Simulation summary

TASK predicts that a •N≡Ga3 dangling bond with an added F, near the interface of Al2O3 on GaN(0001) (1.3 Å into the GaN from interface 2, the N face, (000-1), of GaN against Al2O3) (remark: one site in one model; a lower structure may be missing; the passivant doesn't stay bonded at the defect; the defect moves or rebonds away from this site; its depth differs with its charge; the same calculation in HSE06 missed its lab check) has an E(-1/-2) − EV, with EV of GaN of 1.49 eV.